First-principles data

1. monolayer HfS2 on monolayer GaS in antiparallel AbbA AcB stacking, registry given bottom first, anions in caps, strained to a shared lattice constant a: r²SCAN+rVV10 (remark: not checked against measurements) energy relative to AbbA BaC stacking 58.58 meV per unit cell, interlayer spacing between the facing atomic planes 3.691 Å, electrostatic potential step (vacuum above minus below) -92.7 mV